DFT results

1. pristine MgO(100), surface Mg atom (bonded to 5 O; 2.2 Å below the adsorbate-free surface's top heavy atom) beside reacted SiMe3Cl (split into C3H9Si (on O) and Cl (on Mg)), surface coverage 0.71 nm⁻²: r²SCAN ΔSCF on r²SCAN+rVV10 geometries (remark: its lab check passed, but had no case like this; its calibration, in a metal, may not carry over; other products may be lower) BE(Mg 2p3/2) relative to E_vac of the surface prior to adsorption (single-line experimental calibration) 53.65 eV